Computed values

Q: What does DFT-LDA give for monoclinic CoNiSi₄ (C2/m) (-4.5% biaxial strain in the (010) plane, other dimensions held)?
A: The calculated band gap is 0.00 eV.

Q: What does r2SCAN+rVV10 give for trigonal ordered Hf₀.₅Zr₀.₅S₂ (P3̄m1) (+4.5% biaxial strain in the (0001) plane)?
A: The calculated band gap is 1.33 eV.

Q: What does r²SCAN give for monoclinic TaNb₂W₃ (C2/m)?
A: The volume is 16.8 Å³ per atom.

Q: What does PBE+U give for CrMnO4 (Cmcm)?
A: The formation energy is -1.88 eV per atom.

Task: estimate the GGA-PBE result for ZrSiO4 (P2/c) (at 3 GPa).
Answer: lattice constant a 5.304 Å, lattice constant b 5.375 Å, lattice constant c 5.350 Å, density 4.490 g/cm³, mean distance to the nearest neighbour 1.820 Å and shortest distance from O to its first shell of neighbours 1.772 Å
Experimentally, ZrSiO4 (α, I41/amd) at ambient pressure has a density of 4.7 g/cm³.

Q: What does MACE-MPA-0 (machine-learned potential) give for rhombohedral PbSi₆C₄Ge₃ (R3m) (remark: doubtful: it relaxed to a cell whose proportions differ from the given one's by over 8%)?
A: The shear modulus (Hill average) is 29.06 GPa, the Young's modulus (Hill average) is 77.61 GPa, the elastic constant C11 is 177.8 GPa, the elastic constant C12 is 62.48 GPa, the elastic constant C13 is 55.20 GPa and the elastic constant C33 is 75.82 GPa.

Q: What does GGA-PBE give for tetragonal TiVO₄ (I4̄m2) (+1% uniaxial strain along [001], other dimensions held)?
A: The calculated band gap is 0.00 eV.

Task: estimate the SevenNet-0 (machine-learned potential) result for hexagonal YFe₃GaBi (P6̄m2).
Answer: volume 17.8 Å³ per atom